{"compound": "reduced-density amorphous InGaZnO4 (ρ = 5.53 g cm⁻³)", "system": "O atom (bonded to 2 In and 2 Zn; 3.04 Å from the defect) at an O vacancy holding two H (charge 0; as two H on metals; the missing O was bonded to 1 In and 2 Ga; nearest metals Ga at 1.6 Å, In at 2.2 Å, Ga at 2.5 Å, Zn at 2.9 Å and Ga at 3.6 Å)", "method": "HSE06 on r²SCAN geometries", "remark": "such values missed their lab check; a learned potential made the glass", "quadrupole coupling C_Q of ¹⁷O [MHz]": -4.88}